Calculated properties

Compound; Space group; System; Functional; Remark; Result
SiGe; P-6m2; -; PBEsol on HSE06 bands+SOC; -; hole mobility μh along [001] at room temperature 2060 cm² V⁻¹ s⁻¹
Mg2STe; R3m; -; PBEsol on HSE06 bands+SOC; doubtful; hole mobility μh along [001] at room temperature 1.485 cm² V⁻¹ s⁻¹
GaAl2BN4; I-4; at 3 GPa; PBEsol on HSE06 bands+SOC; doubtful; hole mobility μh along [001] at room temperature 80.66 cm² V⁻¹ s⁻¹
AlSiP; R3m; -; PBEsol on HSE06 bands+SOC; -; "hole mobility μh along [001] at room temperature 78.34 cm² V⁻¹ s⁻¹; mean in-plane hole mobility at room temperature (plane of strain) 165.8 cm² V⁻¹ s⁻¹; out-of-plane hole mobility at room temperature (normal to the strain plane) 253.3 cm² V⁻¹ s⁻¹"